Formula & Symmetry & Functional & Remark & Alloy formation enthalpy from the R3̄m parent compounds GaS and GaSe [meV per atom] \\
\hline
Ga₆Se₅S & Cm & r²SCAN+rVV10 & doubtful: it includes the strain energy of another functional's geometry & 2.393 \\
ordered GaSe₀.₅S₀.₅ & P1 & r²SCANh & doubtful: it includes the strain energy of another functional's geometry & 3.598 \\